Computed values

Within HISS+SOC, AlSb (aluminium antimonide) (P4$_2$/mnm, tetragonal) is found to have a calculated direct gap E$_g$,dir of 1.544 eV. As measured, AlSb (phase not stated) has a smallest direct gap of 2.3 eV (298 K, at zone centre).